Within rev-vdW-DF2, Rh(cyclo[CCHCHCHCH])(cod) adsorbed on Rh(111) (cod: 1,5-cyclooctadiene) is found to have a minimum Rh(ads)-Rh(surf) bond distance of 2.65 Å, a d<sub>min</sub>(C–Rh), adsorbate C to surface Rh of 2.04 Å, a longest Rh-C bond length in the adsorbate of 2.34 Å and a maximum C-C bond length within the adsorbate of 1.54 Å.